First-principles data

Compound; Symmetry; Case; Method; Remark; Net spin on the atom (in its Voronoi cell) [electrons]
HfZrO4; Pc; Al on Hf's site next to interstitial H, polar orthorhombic phase, Hf and Zr in alternate (001) planes, charge -1, spin 1/2, about C1 symmetry, nucleus: Zr with 7 O at 2.06 to 2.48 Å, with the most spin; PBEsol on HSE06 geometries; this charge is never the stable one; 0.354
zinc-blende SiGe; F-43m; Ag on Si's site, an ordered alloy, charge -1, spin 1, about C3v symmetry, nucleus: Si with 4 Ge at 2.37 to 2.41 Å, 3.9 Å from the atom with the most spin, mean of 3 alike; DD-PBE0 on HSE06 geometries; the ground state is unsure; 0.015
zincblende GaP; -; phosphorus-site silicon (SiP), charge 0, spin 1/2, about Cs symmetry, nucleus: Si with 4 Ga at 2.36 to 2.45 Å, part of the defect and with the most spin; DD-PBE0 on HSE06 geometries; "probably depends on the cell's size; sensitive to the k-mesh"; 0.173
alpha-quartz SiO₂; P3₂21, trigonal; lithium–magnesium defect pair (Liᵢ–Mg_Si), charge +1, spin 1, about C2 symmetry, nucleus: Si with 4 O at 1.60 to 1.64 Å, 3.3 Å from the atom with the most spin, mean of 2 alike; r2SCAN on HSE06 geometries; the ground state is unsure; -0.001